Calculated properties

O vacancy with added H near the amorphous Al2O3/amorphous SiO2 interface, distance from interface 1 into the amorphous Al2O3: 1.2 Å
functional: HSE06
remark: one site in one model; this method missed its lab check
transition level above valence band of amorphous Al2O3 (+1/-1): 4.29 eV